DFT results

Within Boltzmann equation in r2SCAN+rVV10, Ta2S9 (No. 2) is found to have a fractional contribution of intermode tunnelling to κ_ph at room temperature from the phonon Boltzmann equation in r2SCAN of 4.81 %, a r2SCAN Boltzmann-transport lattice thermal conductivity anisotropy (highest/lowest direction) at room temperature of 8.78, a κ_lat along the lowest-conductivity axis (T = 300 K, BTE, r²SCAN) of 0.80 W/m·K, a mean relative phonon linewidth at room temperature (BTE, r2SCAN) of 1.73 % and an average lattice thermal conductivity at room temperature from the Boltzmann transport equation with r2SCAN of 3.01 W/m·K.
Within r2SCAN, Ra2MnZn2As2O2 (No. 139) is found to have a heat of formation of -1.46 eV per atom.